bare TiN(100), N atom (in H6NSi2; bonded to 2 Si, and to Ti of the surface) of the adsorbed product of the step SiH3(NSi2H6) → SiH3* + NSi2H6*, coverage 0.86 per nm² by r2SCAN+rVV10 (remark: the program warned about the relaxation's electronic state; the product may have lower forms) → N-Si bond distance 1.71 angstrom, N–Ti(surf) bond length 2.18 angstrom, vertical offset Δz from the highest non-H atom of the pre-adsorption surface 2.1 angstrom